Computed values

r²SCAN gives an O atom (bonded to 1 Ga and 2 Zn at 1.84 to 1.95 Å) in Ga-Zn-O in the amorphous phase (Ga:Zn at. ratio 2:1) (defect-free, quenched sample 4) (remark: such values missed their lab check; a learned potential made the glass) a ¹⁷O C_Q of 5.31 MHz and a quadrupolar asymmetry parameter ηQ of 0.54. r²SCAN predicts that an O atom (bonded to 2 In and 1 Ga at 1.81 to 2.35 Å) in In-Ga-O in the amorphous phase (In:Ga at. ratio 1:2) (defect-free, quenched sample 7) (remark: such values missed their lab check; a learned potential made the glass; the sign means little, as η is near 1) has a ¹⁷O C_Q of 4.63 MHz and a quadrupolar asymmetry parameter ηQ of 0.93. r²SCAN gives an O atom (bonded to 3 In and 1 Ga; 2.74 Å from the defect) at an O vacancy holding one H (charge +1; as H on metal; the missing O was bonded to 4 In; nearest metals In at 2.0 Å, In at 2.2 Å, In at 2.3 Å, In at 2.6 Å and In at 3.6 Å) in amorphous In-Ga oxide (In:Ga = 2:1) (remark: such values missed their lab check; a learned potential made the glass) a ¹⁷O C_Q of 2.91 MHz and a quadrupolar asymmetry parameter ηQ of 0.21. r²SCAN predicts that an O atom (bonded to 3 In and 1 Zn; 2.92 Å from the defect) at interstitial H (charge +1; as a hydroxyl; nearest metals In at 2.4 Å, In at 2.6 Å, Ga at 3.0 Å, In at 3.1 Å and In at 3.3 Å) in amorphous oxide with a metal composition of In:Ga:Zn = 3:2:1 (remark: such values missed their lab check; a learned potential made the glass) has a ¹⁷O C_Q of 1.74 MHz and a quadrupolar asymmetry parameter ηQ of 0.88. HSE06 on r2SCAN geometries gives an O atom (bonded to 2 Ga and 1 Zn at 1.80 to 2.10 Å) in amorphous Ga-Zn oxide (Ga:Zn = 5:1) (defect-free, quenched sample 7) (remark: such values missed their lab check; a learned potential made the glass) a ¹⁷O C_Q of 5.37 MHz. HSE06 on r2SCAN geometries gives an O atom (bonded to 2 In and 1 Ga; 3.65 Å from the defect) at an O vacancy (charge 0; the missing O was bonded to 1 In and 2 Ga; nearest metals In at 1.6 Å, Ga at 1.8 Å, Ga at 2.1 Å, In at 2.9 Å and In at 3.6 Å) in amorphous oxide with a metal composition of In:Ga:Zn = 2:3:1 (remark: such values missed their lab check; a learned potential made the glass) a ¹⁷O C_Q of 4.13 MHz. r²SCAN gives an O atom (bonded to 3 In and 1 Ga; 3.98 Å from the defect) at an O vacancy with one H 3.9 Å away (charge -1; as H on metal; the missing O was bonded to 2 Ga and 1 Zn; the metals nearest to the vacant site are Ga at 1.3 Å, Ga at 2.1 Å, In at 2.1 Å, Ga at 3.3 Å and Ga at 3.4 Å) in amorphous oxide with a metal composition of In:Ga:Zn = 1:2:1 (remark: such values missed their lab check; a learned potential made the glass; metals trap two of the electrons, and in HSE06 such forms are almost never as stable as charge +1) a ¹⁷O C_Q of 2.02 MHz and a quadrupolar asymmetry parameter ηQ of 0.69. LAK on r2SCAN geometries gives an O atom (bonded to 3 In and 1 Zn; 3.26 Å from the defect) at an O vacancy (charge +2; the missing O was bonded to 4 In; nearest metals In at 2.3 Å, In at 2.7 Å, In at 2.7 Å, In at 2.9 Å and In at 3.5 Å) in In-Zn-O in the amorphous phase (In:Zn at. ratio 5:1) (remark: such values missed their lab check; a learned potential made the glass; includes a lasting rearrangement of the glass) a ¹⁷O C_Q of -2.68 MHz. LAK on r2SCAN geometries predicts that an O atom (bonded to 1 In, 1 Ga and 2 Zn; 3.74 Å from the defect) at interstitial H (charge +1; as a hydroxyl; nearest metals Ga at 2.3 Å, Ga at 2.6 Å, In at 2.7 Å, Zn at 3.0 Å and Ga at 3.2 Å) in amorphous In-Ga-Zn oxide (In:Ga:Zn = 1:4:1) (remark: such values missed their lab check; a learned potential made the glass) has a ¹⁷O C_Q of -2.00 MHz. r²SCAN gives an O atom (bonded to 1 In and 2 Zn; 3.46 Å from the defect) at an O vacancy with one H 2.8 Å away (charge -1; as H on metal; the missing O was bonded to 3 In; the metals nearest to the vacant site are In at 1.4 Å, Zn at 2.0 Å, Zn at 2.4 Å, In at 2.5 Å and Zn at 3.2 Å) in In-Zn-O in the amorphous phase (In:Zn at. ratio 2:1) (remark: such values missed their lab check; a learned potential made the glass; the structure isn't a minimum in HSE06; it may ionize in a larger cell; metals trap two of the electrons, and in HSE06 such forms are almost never as stable as charge +1) a ¹⁷O C_Q of 4.76 MHz and a quadrupolar asymmetry parameter ηQ of 0.51. HSE06 on r2SCAN geometries gives an O atom (bonded to 4 Zn; 3.17 Å from the defect) at an O vacancy (charge +2; the missing O was bonded to 1 In and 3 Zn; nearest metals Zn at 2.3 Å, In at 2.4 Å, Zn at 2.8 Å, Zn at 2.9 Å and Zn at 3.0 Å) in In-Zn-O in the amorphous phase (In:Zn at. ratio 1:2) (remark: such values missed their lab check; a learned potential made the glass) a ¹⁷O C_Q of 5.11 MHz.